Computed values

Within r2SCAN-D4//ωB97X-D3(BJ), CrO<sub>2</sub>Cl<sub>2</sub>(g) + CH<sub>3</sub>CH(CH<sub>3</sub>)OH(g) → CrO<sub>2</sub>(CH<sub>3</sub>CH(CH<sub>3</sub>)O)Cl(g) + HCl(g) (remark: the same calculation in ωB97M-V missed its lab check on activation energies) is found to have an activation enthalpy ΔH‡ at 298 K for the singlet pathway from isolated reactants of 30.8 kJ mol⁻¹. the gas-phase protolysis WF6 + CH3C(O)OH → W(CH3C(O)O)F5 + HF was studied in r2SCAN-D4//ωB97X-D3(BJ) (ωB97X-V for some structures) (remark: the same calculation in ωB97M-V missed its lab check on activation energies; the saddle lies below the separated products), where its activation enthalpy ΔH‡ at 298 K for the singlet pathway from isolated reactants equals 41.1 kJ mol⁻¹. the gas-phase formation of Ni(SiCl<sub>3</sub>)Cl and SiCl<sub>4</sub> from NiCl<sub>2</sub> and Si<sub>2</sub>Cl<sub>6</sub> by silylation was studied in PW6B95-D3(BJ)//ωB97X-D3(BJ) (remark: not checked against measurements), where its ΔH‡(298 K) relative to separated reactants on the triplet surface equals 52.7 kJ mol⁻¹. Within ωB97M-V//ωB97X-D3(BJ), the gas-phase oxidative addition Ir(CH2CHCH2)(CO)2 + SiH4 → IrH(CH2CHCH2)(SiH3)(CO)2 (remark: this method missed its lab check on activation energies) is found to have an activation enthalpy ΔH‡ at 298 K for the singlet pathway from isolated reactants of -0.5 kJ mol⁻¹. Within r2SCAN-D4//ωB97X-D3(BJ), the gas-phase abstraction Al(C2H5)3 + O → Al(C2H4)(C2H5)2 + OH (remark: the same calculation in ωB97M-V missed its lab check on activation energies; the saddle lies below the separated products) is found to have a ΔH‡(298 K) relative to separated reactants on the triplet surface of -215.1 kJ mol⁻¹. the oxidative addition reaction Pt(CH<sub>3</sub>)<sub>2</sub>(CO)<sub>2</sub> + CH<sub>3</sub>OH → PtH(CH<sub>3</sub>O)(CH<sub>3</sub>)<sub>2</sub>(CO)<sub>2</sub> in the gas phase was studied in ωB97M-V//ωB97X-D3(BJ) (remark: this method missed its lab check on activation energies), where its activation enthalpy ΔH‡ at 298 K for the singlet pathway from isolated reactants equals 280.8 kJ mol⁻¹. Within PW6B95-D3(BJ)//ωB97X-D3(BJ), the bimolecular gas-phase exchange IrCl(CO)<sub>3</sub> + Al(C<sub>2</sub>H<sub>5</sub>)<sub>3</sub> → Ir(C<sub>2</sub>H<sub>5</sub>)(CO)<sub>3</sub> + Al(C<sub>2</sub>H<sub>5</sub>)<sub>2</sub>Cl (remark: not checked against measurements) is found to have an activation enthalpy ΔH‡ at 298 K for the singlet pathway from isolated reactants of -45.8 kJ mol⁻¹. HfF<sub>4</sub> + CH<sub>3</sub>CH(CH<sub>3</sub>)OH → Hf(CH<sub>3</sub>CH(CH<sub>3</sub>)O)F<sub>3</sub> + HF (protonolysis, gas phase) was studied in ωB97M-V//ωB97X-D3(BJ) (remark: this method missed its lab check on activation energies; the saddle lies below the separated products), where its activation enthalpy ΔH‡ at 298 K for the singlet pathway from isolated reactants equals -15.1 kJ mol⁻¹. the bimolecular gas-phase exchange Sn(CH<sub>3</sub>)<sub>3</sub>Cl + Al(CH<sub>3</sub>)<sub>3</sub> → Sn(CH<sub>3</sub>)<sub>4</sub> + Al(CH<sub>3</sub>)<sub>2</sub>Cl was studied in PBE0-D3(BJ)//ωB97X-D3(BJ) (remark: not checked against measurements), where its activation enthalpy ΔH‡ at 298 K for the singlet pathway from isolated reactants equals 7.1 kJ mol⁻¹. the gas-phase reaction Bi(iPr)3 → BiH(iPr)2 + propene was studied in PBE0-D3(BJ)//ωB97M-V (remark: not checked against measurements), where its H<sub>TS</sub> − H<sub>reactants</sub> at 298 K, single step equals 210.0 kJ mol⁻¹. Within r2SCAN-D4//ωB97X-D3(BJ), the gas-phase abstraction Ru(cod)(CO)3 + OH → Ru(cyclo[CH2CH2CHCHCH2CHCHCH])(CO)3 + H2O (cod: 1,5-cyclooctadiene) (remark: the same calculation in ωB97M-V missed its lab check on activation energies) is found to have an enthalpy barrier at 298 K with respect to the free reactants on the doublet potential energy surface of -51.5 kJ mol⁻¹. the gas-phase conversion of BCl<sub>3</sub> to BCl<sub>2</sub>OCH<sub>2</sub>CH<sub>3</sub> via protonolysis by CH<sub>3</sub>CH<sub>2</sub>OH with release of HCl was studied in PW6B95-D3(BJ)//ωB97X-D3(BJ) (remark: the same calculation in ωB97M-V missed its lab check on activation energies), where its activation enthalpy ΔH‡ at 298 K for the singlet pathway from isolated reactants equals 20.4 kJ mol⁻¹. Within PBE0-D3(BJ)//ωB97X-D3(BJ), the gas-phase conversion of SiH<sub>2</sub>Cl<sub>2</sub> to SiH<sub>2</sub>ClOCH<sub>2</sub>CH<sub>3</sub> via protonolysis by CH<sub>3</sub>CH<sub>2</sub>OH with release of HCl (remark: the same calculation in ωB97M-V missed its lab check on activation energies; part of the path wasn't followed, so the barrier may be higher) is found to have an activation enthalpy ΔH‡ at 298 K for the singlet pathway from isolated reactants of 24.7 kJ mol⁻¹. the gas-phase protolysis Al(CH3CH(CH3)O)(CH3)2 + CH3CH2OH → Al(CH3CH(CH3)O)(CH3CH2O)(CH3) + CH4 was studied in ωB97M-V//ωB97X-D3(BJ) (remark: this method missed its lab check on activation energies), where its activation enthalpy ΔH‡ at 298 K for the singlet pathway from isolated reactants equals -17.9 kJ mol⁻¹. the gas-phase conversion of WF<sub>6</sub> to W(PH<sub>2</sub>)F<sub>5</sub> via protonolysis by PH<sub>3</sub> with release of HF was studied in PW6B95-D3(BJ)//ωB97X-D3(BJ) (remark: the same calculation in ωB97M-V missed its lab check on activation energies), where its activation enthalpy ΔH‡ at 298 K for the singlet pathway from isolated reactants equals 161.3 kJ mol⁻¹. Within r2SCAN-D4//ωB97X-D3(BJ), the gas-phase conversion of SiH(CH<sub>3</sub>)<sub>2</sub>(OCH<sub>3</sub>) to SiH(CH<sub>3</sub>)(OCH<sub>3</sub>)<sub>2</sub> via protonolysis by CH<sub>3</sub>OH with release of CH<sub>4</sub> (remark: the same calculation in ωB97M-V missed its lab check on activation energies) is found to have an activation enthalpy ΔH‡ at 298 K for the singlet pathway from isolated reactants of 139.5 kJ mol⁻¹. Within PW6B95-D3(BJ)//ωB97X-D3(BJ), the gas-phase ligand exchange Ta(N(CH3)2)5 + Si2H6 → TaH(N(CH3)2)4 + CH3N(CH3)SiH2SiH3 (remark: not checked against measurements) is found to have an activation enthalpy ΔH‡ at 298 K for the singlet pathway from isolated reactants of 31.9 kJ mol⁻¹. the addition reaction WOCl<sub>4</sub> + HCOOH → W(HCOO)(OH)Cl<sub>4</sub> in the gas phase was studied in r2SCAN-D4//ωB97X-D3(BJ) (remark: not checked against measurements), where its activation enthalpy ΔH‡ at 298 K for the singlet pathway from isolated reactants equals 30.1 kJ mol⁻¹. Within ωB97M-V//ωB97X-D3(BJ), the gas-phase protolysis WOCl4 + HN(CH3)2 → WO(N(CH3)2)Cl3 + HCl (remark: this method missed its lab check on activation energies) is found to have an activation enthalpy ΔH‡ at 298 K for the singlet pathway from isolated reactants of 24.1 kJ mol⁻¹. the gas-phase oxidative addition Ru(cymene) + H2S → RuH(cymene)(SH) (cymene: p-cymene) was studied in PW6B95-D3(BJ)//ωB97X-D3(BJ) (ωB97X-V for some structures) (remark: the same calculation in ωB97M-V missed its lab check on activation energies; spin-contaminated), where its activation enthalpy ΔH‡ at 298 K for the singlet pathway from isolated reactants equals -56.6 kJ mol⁻¹. the Ta(CH<sub>2</sub>)(CH<sub>3</sub>)<sub>2</sub>Cl<sub>2</sub> + CH<sub>4</sub> abstraction channel of the gas-phase Ta(CH<sub>3</sub>)<sub>3</sub>Cl<sub>2</sub> + CH<sub>3</sub> reaction was studied in r2SCAN-D4//ωB97X-D3(BJ) (remark: the same calculation in ωB97M-V missed its lab check on activation energies), where its enthalpy barrier at 298 K with respect to the free reactants on the doublet potential energy surface equals 24.1 kJ mol⁻¹. the gas-phase protolysis HfCl2I2 + HI → HfClI3 + HCl was studied in PBE0-D3(BJ)//ωB97X-D3(BJ) (remark: the same calculation in ωB97M-V missed its lab check on activation energies), where its activation enthalpy ΔH‡ at 298 K for the singlet pathway from isolated reactants equals 23.6 kJ mol⁻¹. Within ωB97M-V//ωB97X-D3(BJ), the gas-phase ligand exchange SiH(CH3)3 + SiH3N(CH3)2 → SiH(CH3)2(N(CH3)2) + SiH3CH3 (remark: not checked against measurements) is found to have an activation enthalpy ΔH‡ at 298 K for the singlet pathway from isolated reactants of 182.7 kJ mol⁻¹.